Simulation summary

HSE06 predicts that Sc8Sn3GeN2 [Amm2] (remark: doubtful: it includes the strain energy of another functional's geometry) has a Sc4Sn2N–Sc4Ge2N mixing energy (I4/mmm endmembers as reference) of 11.38 meV per atom. vdW-DF predicts that WTaN (11-20) [P3m1, #156] (6.1 Å slab) has a work function φ of 3.36 eV. r2SCAN gives a neutral Fe_{In} center in InFe3 [P63/mmc, #194] (24-site supercell, μ_In at the In-rich limit) an energy of formation of 0.70 eV. r2SCAN predicts that a Ta_{Ca} center in infinite-layer CuCaO2 (1 of 8 replaced) has a substitution energy E_sub of 0.04 eV. r2SCAN+rVV10 predicts that an Al_{C} center in FeMgCs2C6N6 [Fm-3m, #225] (1 of 12 replaced) has a cell spin magnetic moment of 1 μ_B and a largest single-site spin moment (m_max) of 0.604 μ_B. r2SCAN predicts that a neutral Bi_{i} center in BiAgPd6 [P4/mmm, #123] (32-atom supercell) has a D(E) averaged from about 0.4 eV below to about 0.4 eV above E_F of 0.507 states/eV per atom. PET-OMat-S (machine-learned potential) gives an Al_{B} center (site 1 of 6) in B8N3P4As [Pmm2, #25] (1 of 32 replaced) a substitution energy E_sub of -0.12 eV. mBEEF predicts that Co8Ti [C2/m, #12] (remark: doubtful) has a D(E) averaged from about 0.4 eV below to about 0.4 eV above E_F of 0.625 states/eV per atom, a spin polarisation in the vicinity of the Fermi level of -55.46 % and a largest single-site spin moment (m_max) of 1.688 μ_B. PBEsol+DMFT gives PdNiPt10 [Cm, #8] a maximum long-time d-shell magnetic moment in the paramagnetic phase of 0.609 μ_B, a max. d-shell μ_inst of 1.064 μ_B and a mass enhancement m*/m of 1.174. BEEF-vdW predicts that a Cd_{Sn} center in SnZnAgZr [Pmmm, #47] (1 of 8 replaced) has a D(E) averaged from about 0.4 eV below to about 0.4 eV above E_F of 0.419 states/eV per atom. r2SCAN gives CaCu3AuAl8 [C2/m] (remark: doubtful: the cell and its end members may not have kept one structure) a CaCu4Al8–CaAu4Al8 mixing energy (I4/mmm endmembers as reference) of -8.052 meV per atom. r2SCAN+rVV10 predicts that Hf2MgS4 (001) [C2/m, #12] (16.4 Å slab) has a D(E) averaged from about 0.2 eV below to about 0.2 eV above E_F of 0.261 states/eV per atom. vdW-DF2 gives CoTa (110) [Cmcm, #63] (12.7 Å slab) a work function φ of 4.46 eV. SOGGA11 predicts that a neutral V_{Ge} center in InAgGeO4 [I-4, #82] (28-atom supercell) has a calculated largest gap near E_F of 0.893 eV and a calculated HOMO-LUMO gap of 0.035 eV. PBEsol predicts that GaCu2LaGe (100) [P4/nmm, #129] (4.2 Å slab) has a D(E) averaged from about 0.2 eV below to about 0.2 eV above E_F of 0.944 states/eV per atom. HSE06 gives a neutral Mg-on-Sn antisite in MgLa9Sn2 [P4/mmm] (24-atom cell, from the pure elements) (remark: doubtful: it includes the strain energy of another functional's geometry) an energy of formation of 1.94 eV. r2SCAN gives GaCuNiLa [R3m, #160] an E_form of -0.43 eV atom⁻¹. SevenNet-l3i5 (machine-learned potential) predicts that Ru5Ni3 [P3m1] has a c44 of 63.86 GPa, a Poisson's ratio (Voigt–Reuss–Hill average) of 0.341, an aggregate compressional wave velocity V_P of 5.423 km/s, an aggregate shear-wave velocity V_S of 2.664 km/s and a Θ_D (elastic) of 376.4 K. HSEsol predicts that Al2Cu2NiPtTa2 [P-4m2, #115] has a volume of 13.9 A^3/atom. SCAN gives Se substituting for N (site 1 of 4) in Sr2TaN3 [C2/c] (1 in 12) (remark: doubtful: it includes the strain energy of another functional's geometry) a substitution energy E_sub of 1.91 eV. r2SCAN+SOC predicts that a Cd_{Al} center (site 1 of 2) in Al3Cu [I4/mmm, #139] (1 of 24 replaced) has a D(E) averaged from about 0.4 eV below to about 0.4 eV above E_F of 0.353 states/eV per atom. TM predicts that In3CuPd4 [P4/mmm, #123] has a D(E) averaged from about 0.4 eV below to about 0.4 eV above E_F of 0.335 states/eV per atom. r2SCAN predicts that a neutral V_{Ni} center in AgNiMg2 [P4/mmm, #123] (32-atom supercell) has a mean outward displacement of first-shell atoms from the defect site of -0.024 Å and a largest displacement of a host atom of 0.079 Å. HISS gives Ge2Si5C5 [P3m1, #156] a D(E) averaged from about 0.4 eV below to about 0.4 eV above E_F of 0.083 states/eV per atom.